Calculated properties

## lanthanum fluoride sulfide [P-6m2], substitutional Se on the F site, 1 in every 18 substituted
HSE06 results
remark: doubtful: the run may have ended in a false, metastable or unconverged electronic or spin state
theoretical HOMO-LUMO energy gap ΔE<sub>HL</sub>: 0.000 eV

## Cs<sub>12</sub>Pt<sub>6</sub>CP<sub>11</sub> [P1]
PBEsol results
theoretical HOMO-LUMO energy gap ΔE<sub>HL</sub>: 0.100 eV

## Cs2ThH2S4 [P-1], Br substituting for S (next to 2 Th), 1 in 16
HSE06 results
theoretical HOMO-LUMO energy gap ΔE<sub>HL</sub>: 0.511 eV
maximum spin magnetic moment on a single atom: 0.169 μB

## wolframite-type scandium orthotantalate, substitutional Mo on the Ta site, 1 in every 4 substituted
DD-r²SCANH results
theoretical HOMO-LUMO energy gap ΔE<sub>HL</sub>: 2.703 eV
net μ<sub>spin</sub> per cell: 1 μB
maximum spin magnetic moment on a single atom: 0.856 μB

## InGa5Al2As8 [R3m]
N12 results
theoretical HOMO-LUMO energy gap ΔE<sub>HL</sub>: 0.132 eV

## ordered Sn<sub>0.4375</sub>Ge<sub>0.5625</sub> [P1], substitutional Sb on the Ge site (site 9 of 9), 1 in every 18 substituted
SCAN results
theoretical HOMO-LUMO energy gap ΔE<sub>HL</sub>: 0.000 eV

## In3Al2As2Sb3 [Cm], Cd substituting for Al (site 2 of 2), 1 in 6
r²SCAN results
theoretical HOMO-LUMO energy gap ΔE<sub>HL</sub>: 0.000 eV

## Cu<sub>2</sub>CdSnS<sub>2</sub>Se<sub>2</sub> [Fmm2], substitutional Ga on the Sn site, 1 in every 4 substituted
HSE06 results
theoretical HOMO-LUMO energy gap ΔE<sub>HL</sub>: 0.000 eV

## HfTi<sub>2</sub>SiC<sub>4</sub> [P3m1], substitutional In on the Ti site (site 1 of 2), 1 in every 8 substituted
HISS results
theoretical HOMO-LUMO energy gap ΔE<sub>HL</sub>: 1.012 eV
net μ<sub>spin</sub> per cell: 1 μB
maximum spin magnetic moment on a single atom: 0.455 μB

## Mg2GeO4 [I41/amd], Mo substituting for Ge, 1 in 4
r²SCAN0 results
theoretical HOMO-LUMO energy gap ΔE<sub>HL</sub>: 3.359 eV
net μ<sub>spin</sub> per cell: 2 μB
maximum spin magnetic moment on a single atom: 1.643 μB

## Cd<sub>2</sub>ZnS<sub>2</sub>Te [P3m1], neutral Cd vacancy (site 1 of 4), supercell size: 36 atoms
DSH results
theoretical HOMO-LUMO energy gap ΔE<sub>HL</sub>: 0.000 eV

## EuMg<sub>2</sub>H<sub>6</sub> [P4/mmm]
r²SCAN-L results
theoretical HOMO-LUMO energy gap ΔE<sub>HL</sub>: 0.000 eV

## In<sub>5</sub>AlAs<sub>6</sub> [R3], neutral Cu at an interstitial site, supercell size: 24 atoms
LDA results
theoretical HOMO-LUMO energy gap ΔE<sub>HL</sub>: 0.000 eV

## ordered Ga<sub>0.75</sub>Al<sub>0.25</sub>Sb [P-4m2], neutral F at an interstitial site, supercell size: 32 atoms
PBEsol results
theoretical HOMO-LUMO energy gap ΔE<sub>HL</sub>: 0.000 eV

## Cd<sub>3</sub>S<sub>2</sub>Te [P3m1], neutral antisite Cd on the Te sublattice, supercell size: 24 atoms
HSE06 results
theoretical HOMO-LUMO energy gap ΔE<sub>HL</sub>: 0.000 eV
maximum spin magnetic moment on a single atom: 0.080 μB

## In6Al2P5Sb3 [Pm], Cd substituting for In (site 5 of 6), 1 in 12
optPBE-vdW results
theoretical HOMO-LUMO energy gap ΔE<sub>HL</sub>: 0.000 eV

## alpha-MoO3 [Pnma], Ge substituting for O (site 1 of 3), 8.33% Ge
HSE06 results
theoretical HOMO-LUMO energy gap ΔE<sub>HL</sub>: 0.000 eV

## Al<sub>7</sub>NAs<sub>6</sub> [R3], neutral interstitial As, supercell size: 42 atoms
LDA results
theoretical HOMO-LUMO energy gap ΔE<sub>HL</sub>: 0.000 eV

## Zr<sub>2</sub>Sn<sub>3</sub>S<sub>3</sub>Se<sub>7</sub> [Cm]
SG4 results
theoretical HOMO-LUMO energy gap ΔE<sub>HL</sub>: 0.000 eV

## CsAuCdTe<sub>2</sub> [C2/m], substitutional I on the Te site, 1 in every 12 substituted
HSE06 results
theoretical HOMO-LUMO energy gap ΔE<sub>HL</sub>: 0.000 eV

## cubic spinel zinc gallium oxide, substitutional C on the Zn site, 1 in every 4 substituted
DD-RSH-CAM results
theoretical HOMO-LUMO energy gap ΔE<sub>HL</sub>: 2.858 eV

## BaCoP<sub>2</sub>O<sub>7</sub> [P-1], substitutional Sb on the P site (site 2 of 2), 1 in every 8 substituted
PBEsol results
remark: doubtful: two programs disagree under PBEsol
theoretical HOMO-LUMO energy gap ΔE<sub>HL</sub>: 0.277 eV

## MgCu<sub>2</sub>SnTe<sub>4</sub> [I-42m], substitutional Pb on the Sn site, 1 in every 4 substituted
r²SCAN0 results
theoretical HOMO-LUMO energy gap ΔE<sub>HL</sub>: 0.991 eV

## Mg<sub>2</sub>Pb<sub>5</sub>Se<sub>7</sub> [P-1], neutral Se vacancy (site 4 of 4), supercell size: 28 atoms
HISS+SOC results
theoretical HOMO-LUMO energy gap ΔE<sub>HL</sub>: 0.250 eV